orthorhombic PtHfGe in Pnma, orthorhombic
functional: r2SCAN+rVV10
E_f: -0.98 eV atom⁻¹

tetragonal Ac₂Sc₂BaO₇ in I4/mmm, tetragonal
functional: PBE
D_calc: 7.16 g/cm³
E_coh per atom: 6.62 eV atom⁻¹